First-principles data

[r2SCAN+rVV10 with HSE06 band edges] orthorhombic LaYO3(100) with a perovskite LaLuO3(100) overlayer: barrier height for holes going from LaLuO3 to LaYO3 = -0.0379 eV, barrier height for electrons going from LaYO3 to LaLuO3 = 0.162 eV
[r2SCAN+rVV10 with HSE06 band edges] Fm-3m KH(100) on I4/mmm K2MgH4(001): barrier height for holes going from KH to K2MgH4 = -0.468 eV, barrier height for electrons going from K2MgH4 to KH = -0.565 eV
[r2SCAN+rVV10 with HSE06 band edges] Fm-3m SrF2(110) on I-42d ZnSnAs2(110): barrier height for holes going from SrF2 to ZnSnAs2 = -5.43 eV, barrier height for electrons going from ZnSnAs2 to SrF2 = 3.00 eV
[r2SCAN+rVV10 with HSE06 band edges] orthorhombic CsO(010) with a hexagonal BN(0001) overlayer, lattice match 2: barrier height for holes going from BN to CsO = -2.90 eV, barrier height for electrons going from CsO to BN = -0.608 eV
[r2SCAN+rVV10 with HSE06 band edges] tetragonal CuGaSe2(110) with a tetragonal LaOF(100) overlayer: barrier height for holes going from LaOF to CuGaSe2 = -2.84 eV, barrier height for electrons going from CuGaSe2 to LaOF = 2.18 eV
[r2SCAN+rVV10 with HSE06 band edges] Fm-3m LiCl(100) on R-3c InF3(10-14): barrier height for holes going from LiCl to InF3 = 2.55 eV, barrier height for electrons going from InF3 to LiCl = 4.01 eV
[r2SCAN+rVV10 with HSE06 band edges] tetragonal GeO2(100) with a cubic SrS(100) overlayer, lattice match 3: barrier height for holes going from SrS to GeO2 = 3.78 eV, barrier height for electrons going from GeO2 to SrS = 3.44 eV
[r2SCAN+rVV10 with HSE06 band edges] Fm-3m NaCl(110) on Fd-3m MgSc2S4(110), fit 2: barrier height for holes going from NaCl to MgSc2S4 = -1.44 eV, barrier height for electrons going from MgSc2S4 to NaCl = 2.64 eV
[r2SCAN+rVV10 with HSE06 band edges] tetragonal SrAu2O4(112) with a tetragonal MgF2(110) overlayer: barrier height for holes going from MgF2 to SrAu2O4 = -3.34 eV, barrier height for electrons going from SrAu2O4 to MgF2 = 3.16 eV
[r2SCAN+rVV10 with HSE06 band edges] hexagonal Sr3GaN3(0001) with a rhombohedral YOF(0001) overlayer: barrier height for holes going from YOF to Sr3GaN3 = -3.34 eV, barrier height for electrons going from Sr3GaN3 to YOF = 1.90 eV
[r2SCAN+rVV10 with HSE06 band edges] Fm-3m CsF(100) on Fm-3m PbSe(100): barrier height for holes going from CsF to PbSe = -4.03 eV, barrier height for electrons going from PbSe to CsF = 3.01 eV
[r2SCAN+rVV10 with HSE06 band edges] rhombohedral InSe(0001) with a hexagonal GaS(0001) overlayer: barrier height for holes going from GaS to InSe = -0.392 eV, barrier height for electrons going from InSe to GaS = 0.762 eV
[r2SCAN+rVV10 with HSE06 band edges] Pbam PbZrO3(001) on F-43m BeTe(110): barrier height for holes going from PbZrO3 to BeTe = -1.41 eV, barrier height for electrons going from BeTe to PbZrO3 = -0.265 eV
[r2SCAN+rVV10 with HSE06 band edges] cubic SrN2O6(100) with a cubic NaCl(100) overlayer: barrier height for holes going from NaCl to SrN2O6 = 2.24 eV, barrier height for electrons going from SrN2O6 to NaCl = 3.14 eV
[r2SCAN+rVV10 with HSE06 band edges] tetragonal BaMoO4(001) with a cubic BaO(100) overlayer: barrier height for holes going from BaO to BaMoO4 = 2.40 eV, barrier height for electrons going from BaMoO4 to BaO = 0.103 eV
[r2SCAN+rVV10 with HSE06 band edges] P4/mbm RbAlF4(001) on Cmcm NaAlF4(010): barrier height for holes going from RbAlF4 to NaAlF4 = 1.46 eV, barrier height for electrons going from NaAlF4 to RbAlF4 = 1.82 eV
[r2SCAN+rVV10 with HSE06 band edges] tetragonal InGaAs2(100) [zincblende (110)] with a tetragonal CdSiAs2(101) overlayer: barrier height for holes going from CdSiAs2 to InGaAs2 = 0.000204 eV, barrier height for electrons going from InGaAs2 to CdSiAs2 = 0.895 eV
[r2SCAN+rVV10 with HSE06 band edges] Pm-3m SrTiO3(110) on Fd-3m MgSc2S4(110), fit 2: barrier height for holes going from SrTiO3 to MgSc2S4 = -0.154 eV, barrier height for electrons going from MgSc2S4 to SrTiO3 = 0.573 eV
[r2SCAN+rVV10 with HSE06 band edges] Fm-3m BaSe(100) on Pnma Rb2ZnCl4(001): barrier height for holes going from BaSe to Rb2ZnCl4 = 3.16 eV, barrier height for electrons going from Rb2ZnCl4 to BaSe = -0.139 eV
[r2SCAN+rVV10 with HSE06 band edges] F-43m ZnS(100) on C2221 Y3TaO7(010), fit 2: barrier height for holes going from ZnS to Y3TaO7 = 0.692 eV, barrier height for electrons going from Y3TaO7 to ZnS = -0.969 eV
[r2SCAN+rVV10 with HSE06 band edges] tetragonal Sm2O2Te(103) with a tetragonal Nd2O2Te(103) overlayer (remark: 4f levels left out): barrier height for holes going from Nd2O2Te to Sm2O2Te = -0.0142 eV, barrier height for electrons going from Sm2O2Te to Nd2O2Te = 0.133 eV
[r2SCAN+rVV10 with HSE06 band edges] tetragonal BaSrTi2O6(110) [perovskite (100)] with a cubic BaSnO3(100) overlayer: barrier height for holes going from BaSnO3 to BaSrTi2O6 = -0.540 eV, barrier height for electrons going from BaSrTi2O6 to BaSnO3 = -1.26 eV
[r2SCAN+rVV10 with HSE06 band edges] Ruddlesden-Popper Ba2ZrS4(001) with a cubic RbBr(100) overlayer, lattice match 2: barrier height for holes going from RbBr to Ba2ZrS4 = -2.18 eV, barrier height for electrons going from Ba2ZrS4 to RbBr = 1.82 eV
[r2SCAN+rVV10 with HSE06 band edges] P-3m1 HfS2(0001) on P42/mmc PtS(100): barrier height for holes going from HfS2 to PtS = -1.01 eV, barrier height for electrons going from PtS to HfS2 = -0.726 eV